DFT results

Nb2NiCa2O8 in C2/c, no. 15 by r²SCAN+U shifted to the HSE06 gap => n(589 nm) at 19° from the a axis 2.12, refractive index along the b axis at 589 nm 2.14, 589 nm refractive index for polarization 20° off the c-axis 2.17
C4H2ClF6N3O in P-1, no. 2 by r²SCAN+rVV10 => ΔE_hull 298 meV/atom, E_coh per atom 4.36 eV atom⁻¹, crystal density 2.13 g/cm³
ScZr2Rh9 in P4/mmm by r²SCAN => ε2^inter(0.5 eV) 20, ε2^inter(0.75 eV) 39, ε2^inter(1 eV) 64, ε2^inter(1.25 eV) 64, ε2^inter(1.5 eV) 42, ε2^inter(2 eV) 21
Pd2SrGe2 in I4/mmm, no. 139 by r²SCAN => intensity reflection coefficient at 450 nm 34 %, intensity reflection coefficient at 550 nm 49 %, intensity reflection coefficient at 633 nm 55 %, intensity reflection coefficient at 650 nm 53 %